Compound, Symmetry, Case, Functional, Remark, Result
CuPt-type In0.5Ga0.5As, -, -, DFT-r2SCAN, -, volume 26 Å³ per atom
SnSeS, P-3m1, 2 + 2 superlattice, DFT (LDA), -, volume 23 Å³ per atom
intermetallic Au2InSn, "P-6m2, hexagonal", 1/1 SL, RPA@r²SCAN, -, formation energy -0.2 eV per atom
cesium rubidium zinc antimonide (CsRbZn2Sb2), "P-3m1, trigonal", -, DFT-HSE06, -, calculated band gap 1.2 eV
Cu4Ge2TeSSe4, "Cm, monoclinic", 1/1 SL, N12, -, volume 22 Å³ per atom
intermetallic TaRu, "P4/nmm, tetragonal", -, DFT-HSE06, -, calculated band gap 0.0 eV
intermetallic FeCoNi2, "P4/mmm, tetragonal", -, DFT (LDA), -, density of states within about 0.4 eV of the Fermi level 0.946 states/eV per atom; spin polarisation near the Fermi level -37.55 %; largest spin moment on one atom 2.600 μB
ordered Sr0.5Ca0.5O, "R-3m, rhombohedral", 2/2 SL, evGW0@PBEsol, -, calculated band gap 5.6 eV
Au3GaTe2Se2, Cm, 2 + 2 superlattice, DFT-PBEsol, -, formation energy -0.1 eV per atom
intermetallic LiPdAu, "Imma, orthorhombic", 1/1 SL, DFT-r2SCAN, -, density of states within about 0.4 eV of the Fermi level 0.342 states/eV per atom
Ga2VPO8, "P-4, tetragonal", 1/1 SL, DFT-r2SCAN, -, formation energy -2.3 eV per atom
intermetallic Zr3Sn, "P63/mmc, hexagonal", -, r²SCAN+rVV10, -, density of states within about 0.4 eV of the Fermi level 0.875 states/eV per atom
intermetallic Ba4Hg3Ga, "Pmm2, orthorhombic", -, DFT-r2SCAN, -, volume 37 Å³ per atom
BaSr3In4As2P2, "I4mm, tetragonal", 1/1 SL, SCAN+rVV10, -, density of states within about 0.4 eV of the Fermi level 0.276 states/eV per atom
intermetallic TiNi4, "R-3m, rhombohedral", -, DFT-HSE06, doubtful: the cell isn't fully relaxed, density of states within about 0.4 eV of the Fermi level 0.487 states/eV per atom; spin polarisation near the Fermi level -12.04 %; largest spin moment on one atom 0.976 μB
intermetallic Mn2NiPdAl4, "Pmmm, orthorhombic", 1/1 SL, DFT (LDA), -, density of states within about 0.4 eV of the Fermi level 0.612 states/eV per atom; spin polarisation near the Fermi level -43.53 %; largest spin moment on one atom 1.955 μB
LaRu2AsSi, I4mm, -, PBEsol+DMFT, -, largest lasting moment of a d shell in the paramagnet 0.071 μB; largest instantaneous moment of a d shell 1.450 μB; mass enhancement of the quasiparticles 1.079
HfSiC2, Pmc21, -, DFT-r2SCAN, doubtful, formation energy -0.3 eV per atom
Cu2C2N2SeS, "Pm, monoclinic", 3/3 SL, DFT-r2SCAN, -, hole mass (harmonic mean over directions) 0.640 m_e
niobium telluride (Nb3Te), "Pm-3n, cubic", -, DFT-r2SCAN, -, formation energy -0.2 eV per atom
LiNbFeSn, F-43m, -, DFT-HSE06, -, calculated band gap 1.2 eV
ZrNbAl, P4/nmm, -, DFT-r2SCAN, -, density 6.022 g/cm³; mean distance to the nearest neighbour 2.800 Å; lattice constant a 3.880 Å; lattice constant c 7.733 Å; mean distance from Al to its 9 nearest neighbours 2.837 Å
zirconium hafnium chromium selenide (ZrHfCrSe), "Pmma, orthorhombic", 2/2 SL, DFT-r2SCAN, -, density of states within about 0.4 eV of the Fermi level 0.614 states/eV per atom; spin polarisation near the Fermi level 9.65 %; largest spin moment on one atom 3.443 μB
ZnCdS2, P4/nmm, 2 + 2 superlattice, HSE03, -, calculated band gap 0.8 eV